interstitial H at the asymmetric 52.2° grain boundary (3 -4 0)/(2 -11 10) (Σ75) in bcc Mo, site ranked 3 of 210 from the most stable by a learned potential, 0.67 solute atoms per nm² by RPBE (remark: not checked against measurements) → segregation energy relative to the most stable bulk Mo site (negative = bound) -0.84 eV
pair of neutral Rb and Ru atoms in vacuum, different orbitals for different spins, lowest state found by scalar-relativistic r2SCAN → net number of unpaired electrons at 2.4 Å 3, net number of unpaired electrons at 2.6 Å 3
decomposition of adsorbed Al(N(CH3)2)3I to adsorbed Al(N(CH3)2)2I and adsorbed N(CH3)2 on Al3Ti(110) with Al termination by harmonic transition-state theory on r2SCAN+rVV10//rev-vdW-DF2 (remark: the same calculation in rev-vdW-DF2 missed its lab check on barriers) → base-10 logarithm of the forward reaction rate constant in s⁻¹ at 200 °C 8.8, base-10 logarithm of the forward reaction rate constant in s⁻¹ at 300 °C 9.5, base-10 logarithm of the forward reaction rate constant in s⁻¹ at 400 °C 10.1, log10 of the backward rate constant in site⁻¹ s⁻¹ at 300 °C and unit coverages -1.1
S on the Al site at the (101)[010] symmetric tilt grain boundary of θ-CuAl2, GB solute coverage = 1.08 atoms nm⁻² by DFT (PBEsol) (remark: not checked against measurements; a lower structure of the clean boundary exists) → energy of segregation from the same kind of site in bulk CuAl2 to the most stable site (negative if bound) -0.41 eV
amorphous InZnO_x (In/Zn = 1/3), Zn atom (bonded to 4 O; 3.08 Å from the defect) at an O vacancy holding one H (charge +1; as H on metal; the missing O was bonded to 1 In and 3 Zn; nearest metals Zn at 1.9 Å, Zn at 2.0 Å, In at 2.3 Å, Zn at 2.4 Å and Zn at 3.1 Å) by HSE06 on r2SCAN geometries (remark: such values missed their lab check; a learned potential made the glass) → ⁶⁷Zn quadrupolar coupling constant C_Q 11.9 MHz
gaseous GaMe(iBu), name: isobutyl(methyl)gallium by CCSD(T)//ωB97X-D3(BJ) (remark: not checked against measurements) → vertical IE 6.74 eV, adiabatic ionization energy 5.69 eV, vertical electron affinity EA_v 0.66 eV, electron affinity E(optimized neutral) − E(optimized anion) 1.14 eV, negative-ion vertical detachment energy 1.44 eV
extra Ga atom in amorphous fluorosilicate glass (SiOF) with 7% F, q = +2 e, Fermi level in mid-gap, arithmetic mean over the global-minimum sites of the cells by PBEsol on r2SCAN geometries (remark: not checked against measurements; the glass is a bond-switching model) → solution energy with bulk gallium as the reference state 4.40 eV, solution energy relative to a free Ga atom 1.33 eV
iridium monosilicide in No. 62, Si_Ir–V_Ir defect complex by RPBE (remark: the same calculation in r2SCAN missed its lab check on diffusion in compounds; the perfect crystal would probably distort at 0 K; a lower path may exist; the crystal distorts easily, so it may depend on the cell; may not be converged with the cell's size) → activation energy for diffusion along a (formation + migration), stoichiometric crystal at 300 °C 7.66 eV, b-axis diffusion activation energy, E_f + Em, stoichiometric crystal at 300 °C 6.90 eV, activation energy for diffusion along c (formation + migration), stoichiometric crystal at 300 °C 7.52 eV
otherwise hydrogen-covered silicon (110) surface, reaction Sb(CH3)3(g) → Sb(CH3)2* + CH3* (dissociative adsorption) at two bonded surface atoms (bare Si and bare Si), A = 1.25 nm² per surface cell by HSE06-D3(BJ)//r2SCAN+rVV10 (remark: not checked against measurements) → energy of adsorption before reaction, with negative values for bound states -1.58 eV, E(product) − E(separated reactants) -2.86 eV
gaseous HfFCl2⁺, singlet, cation of: dichlorofluorohafnium by ωB97X-D3(BJ) → harmonic vibrational frequency of mode 1 of 6 (ascending order) 88 cm-1, harmonic vibrational frequency of mode 2 of 6 (ascending order) 115 cm-1, harmonic vibrational frequency of mode 3 of 6 (ascending order) 158 cm-1, harmonic vibrational frequency of mode 4 of 6 (ascending order) 452 cm-1, harmonic vibrational frequency of mode 5 of 6 (ascending order) 456 cm-1, harmonic vibrational frequency of mode 6 of 6 (ascending order) 728 cm-1
the reaction CH2CCCHCHC* + O* → CHCCCHCHC* + OH* on Ir(211) by optB88-vdW//rev-vdW-DF2 (remark: the same calculation in rev-vdW-DF2 missed its lab check) → activation energy relative to the separately adsorbed reactants 1.78 eV
a-SiO2 with an OH site density of 4.1 sites/nm², reaction O-H* + SiH(NMe2)3 → O-SiH(NMe2)2* + HNMe2 (SiH(NMe2)3 = tris(dimethylamino)silane) at a full inhibitor layer of (dimethylamino)trimethylsilane (bound by SiMe3(NMe2) + H* → SiC3H9* + C2H7N; 2.8 per nm²), less one molecule per cell,, A = 1.45 nm² per cell by r2SCAN+rVV10 (remark: not checked against measurements; one patch of a glass that a learned potential made; the slab has a lower form) → energy of the separated products relative to the separated reactants -0.89 eV
Ta5N6 in No. 193, Al hopping between interstitial positions by r2SCAN meta-GGA → Q_Bader(Al), lowest-energy state 2.52 e, magnetic moment of Al in the lowest-energy state 0.0 μ_B, ground-state relaxation volume 2.7 Å^3, shortest Al-N distance in the lowest-energy state 2.04 Å
rutile tin(IV) oxide in No. 136, Ti incorporated on the Sn sublattice, charge +1, spin 1/2, about C2v symmetry, nucleus: Sn with 6 O at 2.06 to 2.09 Å, 3.73 Å from the atom with the most spin, mean of 2 alike by DD-PBE0 on HSE06 geometries (remark: the isotropic part lacks core polarization) → Fermi contact term of the ¹¹⁹Sn hyperfine interaction 15.4 MHz, A_dip(¹¹⁹Sn) (A∥ = A_iso + 2A_dip) -0.42 MHz
amorphous InGaZnO4 of low density (5.53 g/cm³), Ga atom (neighbours O at 1.86, 1.89 and 1.92 Å; H at 1.54 Å; nearest metal Ga at 2.75 Å; 1.54 Å from the defect) at an O vacancy holding one H (charge -1; as H on metal; the missing O was bonded to 3 In and 1 Ga; nearest metals Ga at 1.9 Å, In at 2.6 Å, In at 2.7 Å, In at 3.1 Å and Ga at 3.2 Å) by HSE06 on r2SCAN geometries (remark: such values missed their lab check; a learned potential made the glass; metals trap two of the electrons, and in HSE06 such forms are almost never as stable as charge +1; includes a lasting rearrangement of the glass) → ⁷¹Ga NMR quadrupolar coupling parameter C_Q -34.5 MHz, quadrupole asymmetry parameter η 0.41
an N vacancy near the interface of Si3N4 on Si(001), 3.2 Å into the amorphous Si3N4 from interface 1, at a site bonded to 3 Si by HISS (remark: one site in one model; the defect moves or rebonds away from this site; the same calculation in HSE06 missed its lab check) → defect level (+1/-1) above EV of silicon 0.77 eV